Simulation summary

formula; space group; method; incompressibility [GPa]
Co3B2; P4/mbm; r2SCAN meta-GGA; 273
monoclinic chromium(II) sulfide; -; r2SCAN meta-GGA; 72
Mn2WO6; P321; r²SCAN+U; 153
Fe2Co4GaSi; P4/mmm; r2SCAN meta-GGA; 222